Simulation summary

A surface Ru atom (bonded to 9 Ru, and to N and Zr of the adsorbate; 0.2 Å above the adsorbate-free surface's top heavy atom; one of 2 alike) beside intact adsorbed Zr(NEtMe)4 on adsorbate-free Ru (0001) facet (surface coverage 0.63 nm⁻²) was studied in r2SCAN+rVV10, where its shortest bond length Ru-Ru equals 2.64 Å, its longest bond length Ru-Ru equals 2.89 Å, its bond length Ru-N (to the adsorbate) equals 2.24 Å and its bond length Ru-Zr (to the adsorbate) equals 2.83 Å.